DFT results

When Cr on C's site in 4H-SiC (space group P63mc) (4H polytype, quasi-cubic (k) C site, neutral, 2 unpaired electrons, Cr relaxed off the site, like an interstitial beside a vacancy) is calculated with r2SCAN, the displacement of Cr from the lattice site is 1.07 Å.